{"formula": "InBN2", "sg": "P3m1", "xc": "PET-OMat-S (machine-learned potential)", "lowest ω_opt(Γ) (< 0 if imaginary) [cm-1]": -105.3}
{"formula": "HgCd3S2Se2", "sg": "Pm", "xc": "PET-OMat-S (machine-learned potential)", "lowest ω_opt(Γ) (< 0 if imaginary) [cm-1]": 26.59}
{"formula": "ZnSiO3", "sg": "C2/m", "case": "+1% uniaxial strain along [010]", "xc": "PBE", "lowest ω_opt(Γ) (< 0 if imaginary) [cm-1]": 100.8}
{"formula": "Pt3CoGeSi3", "sg": "Pm", "xc": "PET-OMat-S (machine-learned potential)", "lowest ω_opt(Γ) (< 0 if imaginary) [cm-1]": 45.30}
{"formula": "Ba6PtSnO2", "sg": "P4/mmm", "xc": "SevenNet-0 (machine-learned potential)", "lowest ω_opt(Γ) (< 0 if imaginary) [cm-1]": -36.42}
{"formula": "TiMoAl2", "sg": "Pmmm", "xc": "MACE-MPA-0 (machine-learned potential)", "lowest ω_opt(Γ) (< 0 if imaginary) [cm-1]": 85.96}
{"formula": "GaAg2Li", "sg": "Fm-3m", "xc": "PET-MAD-S 1.6 (machine-learned potential)", "lowest ω_opt(Γ) (< 0 if imaginary) [cm-1]": 99.38}
{"formula": "Al2Ta3Zr3C4", "sg": "P3m1", "xc": "MACE-MPA-0 (machine-learned potential)", "lowest ω_opt(Γ) (< 0 if imaginary) [cm-1]": 44.61}